Simulation summary

We ran DFT (r2SCAN) on a neutral Rh vacancy in Rh2O3 (R-3c) (40-atom cell, Rh-rich) and found that its defect formation enthalpy ΔHf is 1.86 eV.

We ran DFT (r2SCAN) on a neutral Li-on-Al antisite (site 2 of 2) in Pd3Li3Al2 (Pmm2) (32-atom cell, from the pure elements) (remark: doubtful: it includes the strain energy of another functional's geometry) and found that its defect formation enthalpy ΔHf is 0.46 eV.

When a neutral Te vacancy (next to 6 Ga) in a sheet of GeGa2Te4 (28-atom cell, from the pure elements) is calculated with PET-OMAD-S (machine-learned potential), the defect formation enthalpy ΔHf is 0.61 eV.

We ran DFT (r2SCAN) on a neutral Cu interstitial in tetragonal ThOS (thorium oxysulfide) (P4/nmm) (24-atom cell, chemical potentials of the pure elements) and found that its defect formation enthalpy ΔHf is 2.23 eV.

We ran DFT-PBEsol on a neutral F-site vacancy in fluorite calcium fluoride (supercell of 24 atoms, under calcium-rich conditions) and found that its defect formation enthalpy ΔHf is 0.68 eV.

We ran rVV10 on a neutral Sn vacancy in α-SnSe (Pnma) (32-atom cell, Se-rich) (remark: doubtful: the cells may differ in a second way, such as a distortion that only some of them made, so their differences needn't come from the stated change) and found that its defect formation enthalpy ΔHf is 0.61 eV.

When neutral Ge on the Sn site in rhombohedral ordered Sn1.5Ge1.5N4 (R-3m) (28-atom cell, chemical potentials of the pure elements) is calculated with DFT-PBE (remark: doubtful: it includes the strain energy of another functional's geometry), the defect formation enthalpy ΔHf is -0.70 eV.

We ran optB88-vdW on neutral Ge on the Ca site (site 2 of 2) in monoclinic Ca2GeO4 (calcium orthogermanate) (P21/c) (28-atom cell, chemical potentials of the pure elements) (remark: doubtful: it includes the strain energy of another functional's geometry) and found that its defect formation enthalpy ΔHf is 5.46 eV.

We ran LAK on a neutral Si-site vacancy (next to 4 Si and 8 Ti) in orthorhombic ordered TiSi0.75Ge0.25 (Fmmm) (32-atom cell, chemical potentials of the pure elements) (remark: doubtful: it includes the strain energy of another functional's geometry) and found that its defect formation enthalpy ΔHf is 1.98 eV.

We ran DFT-PBEsol on a neutral Mo-site vacancy in rhombohedral TaW6Mo (R-3m) (32-atom cell, chemical potentials of the pure elements) and found that its defect formation enthalpy ΔHf is 4.17 eV.

We ran DFT (LDA) on a neutral O vacancy (next to 1 Cu and 3 Zn) in CuZnO2 (P3m1) (36-atom cell, from the pure elements) (remark: doubtful: it includes the strain energy of another functional's geometry) and found that its defect formation enthalpy ΔHf is 3.35 eV.

We ran PET-OMat-S (machine-learned potential) on a neutral Mg vacancy in MgCdS2 (R-3m) (28-atom cell, from the pure elements) and found that its defect formation enthalpy ΔHf is 4.69 eV.

When a neutral Sn-site vacancy (site 2 of 2) in monoclinic AgCu3Ni2Sn2 (Pm) (32-atom cell, chemical potentials of the pure elements) is calculated with DFT-PBEsol (remark: doubtful), the defect formation enthalpy ΔHf is 1.12 eV.

We ran DFT (r2SCAN) on a neutral Pb-site vacancy (site 1 of 3) in trigonal Pb3GeSi3C5 (P3m1) (36-atom cell, chemical potentials of the pure elements) (remark: doubtful: it includes the strain energy of another functional's geometry) and found that its defect formation enthalpy ΔHf is 4.24 eV.

When a neutral native Cd interstitial in trigonal ordered CdS0.5Se0.5 (P3m1) (36-atom cell, chemical potentials of the pure elements) is calculated with revPBE (remark: doubtful: it includes the strain energy of another functional's geometry), the defect formation enthalpy ΔHf is 2.47 eV.

When a neutral Se-site vacancy in trigonal PtSeTe (P3m1) (27-atom cell, chemical potentials of the pure elements) is calculated with DFT-PBE (remark: doubtful: it includes the strain energy of another functional's geometry), the defect formation enthalpy ΔHf is 1.44 eV.

We ran MACE-MPA-0+D3(BJ) (machine-learned potential) on a neutral S-on-Se antisite (site 1 of 7) in Al8Se7S (Cm) (32-atom cell, from the pure elements) and found that its defect formation enthalpy ΔHf is -0.40 eV.

When a neutral S vacancy in zinc-blende ZnS (F-43m) (32-atom cell, Zn-rich) is calculated with DFT (LDA), the defect formation enthalpy ΔHf is 2.18 eV.

When a neutral Ga-on-In antisite (next to 3 As and 1 P) in In3GaPAs3 (Pmm2) (32-atom cell, from the pure elements) is calculated with vdW-DF-cx (remark: doubtful: it includes the strain energy of another functional's geometry), the defect formation enthalpy ΔHf is -0.37 eV.

We ran PET-OMat-S (machine-learned potential) on a neutral Mg vacancy (10-fold site) in Sr3Mg3N4 (P2/m) (30-atom cell, from the pure elements) and found that its defect formation enthalpy ΔHf is 3.26 eV.

When a neutral Li interstitial in Ga5InAs6 (P3m1) (36-atom cell, from the pure elements) is calculated with PET-OMat-S (machine-learned potential), the defect formation enthalpy ΔHf is -0.35 eV.

We ran r2SCAN+D4 on a neutral Eu-site vacancy in cubic EuB6 (europium hexaboride) (Pm-3m) (supercell of 28 atoms, under europium-rich conditions) and found that its defect formation enthalpy ΔHf is 5.72 eV.

When a neutral O vacancy in antifluorite K2O (Fm-3m) (48-atom cell, K-rich) is calculated with SevenNet-l3i5 (machine-learned potential), the defect formation enthalpy ΔHf is 0.13 eV.

When a neutral O vacancy (site 2 of 5) in Ba2Sr2MoRuO8 (Amm2) (28-atom cell, from the pure elements) is calculated with DFT-PBEsol (remark: doubtful: it includes the strain energy of another functional's geometry), the defect formation enthalpy ΔHf is 5.65 eV.